With r2SCAN with HSE06 band edges, we obtain for a missing Cu atom in CuInSiS₄ (space group I4̄) (in the growth that favours it most) (remark: further charges may be stable) a formation energy with Fermi level in mid gap of -0.02 eV.

With r2SCAN with HSE06 band edges, we obtain for Er on the Cu site in sinnerite (Cu₆As₄S₉) (site 1a at 0.85 0.94 0.61) (remark: further charges may be stable; 4f levels left out) a transition level above valence band (+2/0) of 0.35 eV and a transition level below conduction band (+2/0) of 0.76 eV.

With HSE06, we obtain for the (100) face of barium iron sulfide Ba₆Fe₈S₁₅ (space group I4/m) (terminated by S over half a plane of Ba, 2 S and 2 Fe, from the bulk band edges) an electron affinity of 3.2 eV.

Calculations on a neutral Ta vacancy in ZnTa2(P2O7)3 (space group P21/c) (Ta-rich) with r2SCAN yield a formation energy of 17.8 eV.

Calculations on interstitial H in alpha-ZnP2O6 (space group C2/c) with r2SCAN with HSE06 band edges yield a transition level above valence band (+1/-1) of 4.72 eV and a transition level below conduction band (+1/-1) of 2.36 eV.

Calculations on P migration by the interstitial mechanism in AlAs (space group F-43m) (zinc-blende, charge -1) with HSE06 yield a migration barrier (in all three dimensions) of 1.04 eV.

Calculations on the (010) face of vanadium chromium carbide VCr₂C₂ (space group Cmcm) (terminated by half a plane of C over half a plane of C and 2 Cr) with r2SCAN yield an outer atoms move out from slab middle (C) of -0.57 Å.

Calculations on a Te antisite on the Cd site in ordered Cd₀.₇₅Zn₀.₂₅Te (space group I4̄2m) (site 4d at 0 0.5 0.25, in the growth that favours it most) with r2SCAN+rVV10 with HSE06 band edges yield a formation energy with Fermi level at valence band top (charge +2) of 0.92 eV, a formation energy with Fermi level at valence band top (charge +1) of 1.05 eV, a formation energy with Fermi level at valence band top (charge 0) of 1.53 eV, a formation energy with Fermi level at valence band top (charge -1) of 2.90 eV and a formation energy with Fermi level at valence band top (charge -2) of 4.40 eV.

With r2SCAN with HSE06 band edges, we obtain for the Hf self-interstitial in Hf₂ON₂ (space group I4/mmm) (remark: further charges may be stable) a zero phonon line (electron capture at charge +3) of 1.54 eV, a relaxation energy (electron capture at charge +3) of 0.47 eV, a mean phonon energy (electron capture at charge +3) of 64 meV, a lower bound on the Huang Rhys factor (electron capture at charge +3) of 7.3, a classical barrier to nonradiative capture (electron capture at charge +3) of 0.60 eV and an emission peak if radiative (electron capture at charge +3) of 1.07 eV.

With r2SCAN+rVV10 with HSE06 band edges, we obtain for Pr on K's site in K2Mg2AsP (space group P4mm) (site 1b at 0.5 0.5 0.28) a unpaired electrons outside 4f shells (charge +2) of 0.00, a unpaired electrons outside 4f shells (charge +1) of 1 and a unpaired electrons outside 4f shells (charge 0) of 2.

Calculations on the O self-interstitial in lanthanum tantalum oxide LaTa₃O₉ (space group Pnma) with r2SCAN with HSE06 band edges yield a zero phonon line (electron capture at charge +1) of 3.19 eV, a relaxation energy (electron capture at charge +1) of 1.12 eV, a mean phonon energy (electron capture at charge +1) of 64 meV, a lower bound on the Huang Rhys factor (electron capture at charge +1) of 17.6, a classical barrier to nonradiative capture (electron capture at charge +1) of 0.95 eV and an emission peak if radiative (electron capture at charge +1) of 2.07 eV.

Calculations on the (001) face of Ag(AsF₆)₂ (space group P1̄) (terminated by F over F and AsF) with r2SCAN+rVV10 (remark: The electron affinity lies outside the usual range, so it may be wrong) yield a surface energy of 0.1 J/m2.

With r2SCAN with HSE06 band edges, we obtain for the O self-interstitial in zinc diselenite (ZnSe₂O₅) (space group Pbcn) (in equilibrium with the phases into which the crystal would decompose) (remark: further charges may be stable) a formation energy with Fermi level at valence band top (charge 0) of 2.63 eV, a formation energy with Fermi level at valence band top (charge -1) of 4.68 eV and a formation energy with Fermi level at valence band top (charge -2) of 6.75 eV.

With r2SCAN, we obtain for the (101) face of melilite-type Na₂ZnV₂O₇ (terminated by O (out of 3 O) over Na, 2 O (out of 3 O) and V) a filled surface states above valence top of 0.59 eV and a tensile surface stress averaged over directions of 0.7 N/m.

With r2SCAN with HSE06 band edges, we obtain for N on the O site in palmierite (potassium lead sulfate) (site 6c at 0 0 0.33, in the growth that favours it most) a formation energy with Fermi level in mid gap of 2.79 eV.

Calculations on Ba on the Sr site in beta-strontium imide with r2SCAN with HSE06 band edges yield a unpaired electrons (charge +1) of 1 and a unpaired electrons (charge 0) of 0.00.

Calculations on the (110) face of BaSi₂O₂N₂ (space group Pbcn) (terminated by SiN over O) with r2SCAN yield a surface energy of 1.3 J/m2.

Calculations on the (010) face of strontium niobium oxide SrNb₆O₁₆ (space group Amm2) (terminated by Nb₂O₂ over O) with r2SCAN yield a filled surface states above valence top of 0.18 eV, an empty surface states below conduction bottom of 0.45 eV and a tensile surface stress averaged over directions of 2.6 N/m.

Calculations on the (112̄0) face of CdGaPS (space group R3m) (terminated by CdGaPS over CdGaPS, from the bulk band edges) with HSE06 yield an electron affinity of 3.9 eV.

With r2SCAN, we obtain for the (103) face of lanthanum scandium tin oxide La₂Sc₂Sn₂O (space group I4/mmm) (terminated by ScO over Sn) a work function of 3.2 eV.

With r2SCAN+rVV10 with HSE06 band edges, we obtain for N on Se's site in AgMg2InSe4 (space group I-42m) (remark: further charges may be stable) a unpaired electrons (charge 0) of 1 and a unpaired electrons (charge -1) of 0.00.

Calculations on Hf₅CN₄ (space group R3̄m) with r2SCAN yield a formation energy of -1.8 eV/atom.

Calculations on a neutral missing Au atom in cubic CaAuBi (Au-rich) with r2SCAN+rVV10 yield a unrelaxed formation energy of 0.64 eV.

Calculations on an interstitial H atom in gallium(II) sulfide (GaS) (space group P6̄m2) with r2SCAN+rVV10 with HSE06 band edges yield a transition level above valence band (+1/-1) of 1.19 eV and a transition level below conduction band (+1/-1) of 1.20 eV.

Calculations on the (101̄1) face of CeB₂C (space group R3̄m) (terminated by half a plane of B₂C over Ce) with r2SCAN yield a work function of 3.2 eV.

Calculations on the (100) face of gallium chromium tantalum oxide GaCrTaO₆ (space group P4₂nm) (terminated by 3 O over GaCrTa, from the bulk band edges) with HSE06 yield an electron affinity of 5.7 eV.

Calculations on In on the Zn site in silver zinc aluminum selenide AgZn₂AlSe₄ (space group I4̄2m) with r2SCAN with HSE06 band edges (remark: further charges may be stable) yield a unpaired electrons (charge +1) of 0.00 and a unpaired electrons (charge 0) of 1.

With r2SCAN with HSE06 band edges, we obtain for Sn on the Bi site in SrBiO₂Br (space group Cmcm) a unpaired electrons (charge +1) of 0.00, a unpaired electrons (charge 0) of 1 and a unpaired electrons (charge -1) of 0.00.

With HSE06, we obtain for the (101̄4) face of YZnPO (space group R3̄m) (terminated by ZnO over P, from the bulk band edges) an electron affinity of 2.4 eV.

With r2SCAN+rVV10, we obtain for Li2CeCl6 (space group P-31c) a layer thickness between outermost nuclei of 2.82 Å, a layer strain when freed of 0.0 %, a layer spacing in the crystal of 5.84 Å and a shortest contact between layers of 3.71 Å.

With HSE06, we obtain for Si on N's site in Hf2(CN2)N2 (space group P-3m1) (site 2c at 0 0 0.15) (remark: further charges may be stable) a transition level above valence band (+3/+1) of 1.22 eV, a transition level below conduction band (+3/+1) of 2.32 eV, a transition level above valence band (+1/0) of 2.11 eV, a transition level below conduction band (+1/0) of 1.43 eV, a transition level above valence band (0/-1) of 2.25 eV and a transition level below conduction band (0/-1) of 1.29 eV.

With r2SCAN with HSE06 band edges, we obtain for interstitial H in Y3InO6 (space group R-3) (in the growth that favours it most) a formation energy with Fermi level in mid gap of 0.89 eV.